Compound & Space group & System & Method & Theoretical band-gap energy [eV] \\
\hline
Tl4As3 & R-3m & constrained to the Sn4As3 lattice & DFT-PBEsol & 0.0 \\
Tl2CdSnTe4 & I-42m & +1.5% uniaxial deformation along [110], cell otherwise fixed & PBE0@PBE & 1.6 \\
WRe & Cmmm & biaxially strained by -2% in the (100) plane & DFT-PBE & 0.0 \\
cubic perovskite TlNiF3 & - & - & RPBE & 1.3 \\